According to ωB97X-D3(BJ), gaseous Hf(NH2)CpCl2 has a μ_tot of 4.13 D.
According to PBE0-D3(BJ), gaseous RuCl (remark: spin-orbit coupling is treated only roughly) has a molecular dipole of 4.83 D, a highest occupied molecular orbital eigenvalue, ε_HOMO of -6.01 eV, a calculated energy difference between the LUMO and the HOMO of 3.17 eV, an E_ZPVE of 2.1 kJ mol⁻¹, a standard molar entropy at 298 K of 251 J/(mol K) and an ω of the strongest IR band (harmonic) of 357 1/cm.
At the ωB97M-V without VV10//ωB97X-D3(BJ) level, gaseous OsMe (name: methylosmium) shows a μ_tot of 0.46 D.
At the ωB97M-V without VV10//ωB97X-D3(BJ) level, gaseous S(OMe)2 (name: dimethoxosulfur) shows a μ_tot of 1.23 D.
According to scalar-relativistic r2SCAN, an isolated neutral Ne–Se atom pair (μ < 0 if Se is δ−, lowest-energy electronic solution found) has an electric dipole moment at an internuclear distance of 0.45 Å of 0.28 D, an electric dipole moment at an internuclear distance of 0.5 Å of 0.19 D, an electric dipole moment at an internuclear distance of 0.6 Å of -4.16 D, an electric dipole moment at an internuclear distance of 0.7 Å of -4.53 D, an electric dipole moment at an internuclear distance of 0.8 Å of -4.67 D and an electric dipole moment at an internuclear distance of 0.9 Å of -4.73 D.
According to ωB97X-D3(BJ), gaseous WO((CH3)3CNH)Cl3 has a μ_tot of 6.15 D.
According to PBE0-D3(BJ), gaseous [AlMe2(OEt)]2 has a molecular dipole of 0.20 D, a highest occupied molecular orbital eigenvalue, ε_HOMO of -6.97 eV, a calculated energy difference between the LUMO and the HOMO of 6.63 eV, an E_ZPVE of 751.3 kJ mol⁻¹, a standard molar entropy at 298 K of 611 J/(mol K) and an ω of the strongest IR band (harmonic) of 717 1/cm.
According to PBE0-D3(BJ), gaseous TeHPh has a molecular dipole of 1.43 D, a highest occupied molecular orbital eigenvalue, ε_HOMO of -6.26 eV, a calculated energy difference between the LUMO and the HOMO of 5.29 eV, an E_ZPVE of 254.7 kJ mol⁻¹, a standard molar entropy at 298 K of 358 J/(mol K) and an ω of the strongest IR band (harmonic) of 2134 1/cm.